With PBEsol on HSE06 geometries, we obtain for a carbon–oxygen defect pair (C_Si–O_C) in 3C-carborundum (F-43m, #216) (S = 1/2 defect in 3C, Q = +1, ~C_3v) a net spin on all the C atoms of 0.46 electrons, a net spin on all the O atoms of 0.01 electrons and a net spin on all the Si atoms of 0.52 electrons.
Calculations on Mg on C's site next to Sn on C's site in C (Fd-3m) (charge +2, spin 1, about C3v symmetry) with PBEsol on HSE06 geometries (remark: probably depends on the cell's size) yield a net spin on all the C atoms of 1.93 electrons, a net spin on all the Mg atoms of 0.03 electrons and a net spin on all the Sn atoms of 0.04 electrons.